First-principles data

crystal, case, method, remark, "E_HOMO (slab, vs. vacuum, before reaction) [eV]", slab LUMO energy relative to vacuum before the reaction step [eV], position of the slab's highest filled level on the vacuum scale following the reaction and release of any volatile product [eV], slab LUMO energy relative to vacuum after the reaction step (any gaseous product removed) [eV]
a-SiO2 at a surface coverage of 4.1 OH/nm², "reaction (O)2SiHCl* + H2O → (O)2SiH(OH)* + HCl (co-reactant's ligand exchange; following O-H* + SiHCl3 → O-SiHCl2* + HCl and then O-H* + O-SiHCl2* → (O)2SiHCl* + HCl; the grafted Si is bonded to two O of the surface), slab area 1.45 nm² per cell", r2SCAN+rVV10, one patch of a glass that a learned potential made, -8.54, -2.08, -8.46, -1.99